## trigonal Lu2YSc3O9 [P3m1, no. 156], -3% biaxial strain in the (0001) plane
AM05 results
mean electron effective mass: 1.26 electron masses

## trigonal In2GaAlN4 [P3m1, no. 156]
GLLB-SC results
mean electron effective mass: 0.14 electron masses

## cubic RbSnBr3 [Pm-3m, no. 221]
r2SCAN results
mean electron effective mass: 0.12 electron masses

## Ge2In2O5 [P-3m1]
r2SCAN results
mean electron effective mass: 0.21 electron masses

## WMoTe4 [P-6m2]
PBE results
mean electron effective mass: 0.47 electron masses

## NaCuS [P4/nmm], +2% biaxial strain in the (001) plane
WC results
mean electron effective mass: 0.10 electron masses

## cubic SrTiO3 [Pm-3m, no. 221], -2.4% uniaxial strain along [110]
PBE results
mean electron effective mass: 0.57 electron masses
expt.: SrTiO3 (Pm-3m): electron mass = 1.3 m_e (density-of-states, degenerate n-type, Schottky barrier tunnelling)

## ScGe2SbS5 [P3m1]
LDA results
remark: doubtful
mean electron effective mass: 0.73 electron masses

## rhombohedral Y2Sc2InN5 [R3m, no. 160], +0.5% biaxial strain in the (0001) plane
PBEsol results
mean electron effective mass: 0.34 electron masses

## rhombohedral Li2TaNbO6 [R3, no. 146], +1.6% biaxial strain in the (0001) plane
r2SCAN results
remark: doubtful
mean electron effective mass: 1.33 electron masses

## In3GaO6 [R3]
LDA results
mean electron effective mass: 0.16 electron masses

## orthorhombic SiSe2 [Ibam, no. 72]
PBE+D3(BJ) results
mean electron effective mass: 0.57 electron masses

## cubic PbSrTi2O6 [Fm-3m, no. 225]
r2SCAN results
remark: doubtful
mean electron effective mass: 0.65 electron masses

## rhombohedral InGa5N6 [R3, no. 146]
PBE results
mean electron effective mass: 0.12 electron masses

## rhombohedral GeSi4 [R3m, no. 160], +3% uniaxial strain along [0001]
PBEsol results
remark: doubtful: the gap is so narrow that the bands may be inverted
mean electron effective mass: 0.28 electron masses

## orthorhombic SnPbZr2O6 [Pmm2, no. 25]
LDA results
mean electron effective mass: 0.36 electron masses

## GeBiSbTe4, freestanding sheet
PBEsol results
mean electron effective mass: 0.09 electron masses

## Rb2ScAgCl6 [P4/mmm]
PBE results
remark: doubtful
mean electron effective mass: 3.37 electron masses

## As4Se4BrClI2, freestanding sheet, +0.75% uniaxial strain along a shortest lattice vector
PBEsol results
remark: doubtful: the k-points may have missed a band edge, or a crossing of bands
mean electron effective mass: 0.40 electron masses

## ZrHf2O6 [C222]
PBE results
mean electron effective mass: 0.62 electron masses

## orthorhombic Hf3SnO8 [Amm2, no. 38]
PBE results
mean electron effective mass: 0.54 electron masses

## MgZnSe2 [Cm]
PBEsol results
mean electron effective mass: 0.14 electron masses

## trigonal Cu2AlGaO4 [P-3m1, no. 164]
r2SCAN results
mean electron effective mass: 0.56 electron masses

## clinopyroxene MgGeO3 [C2/c, no. 15]
revPBE results
mean electron effective mass: 0.36 electron masses